Within rigid-ion Morse (force field), CaO$_6$Zn$_5$ (P3m1) (remark: doubtful: the cell is unstable against strain in DFT) is found to have an elastic modulus C$_{11}$ of 166.3 GPa, an elastic modulus C$_{12}$ of 103.8 GPa, an elastic modulus C$_{13}$ of 101.3 GPa, an elastic modulus C$_{33}$ of 202.4 GPa and an elastic modulus C$_{44}$ of -14.05 GPa.

Within MACE-MPA-0 (machine-learned potential), Al$_5$BGa$_2$N$_8$ (P3m1) is found to have an elastic modulus C$_{11}$ of -170.9 GPa, an elastic modulus C$_{12}$ of 634.2 GPa, an elastic modulus C$_{13}$ of 90.71 GPa, an elastic modulus C$_{33}$ of 377.5 GPa and an elastic modulus C$_{44}$ of 31.41 GPa.

LiTl (Fd$\bar{3}$m) was studied in PET-MAD-S 1.6 (machine-learned potential), where its elastic modulus C$_{11}$ equals 25.56 GPa, its elastic modulus C$_{12}$ equals 31.28 GPa and its elastic modulus C$_{44}$ equals 11.44 GPa.

AuC6 (P6/mmm) was studied in PET-OMAD-S (machine-learned potential), where its elastic modulus C$_{11}$ equals 621.9 GPa, its elastic modulus C$_{12}$ equals 127.5 GPa, its elastic modulus C$_{13}$ equals 17.72 GPa, its elastic modulus C$_{33}$ equals 26.73 GPa and its elastic modulus C$_{44}$ equals -2.75 GPa.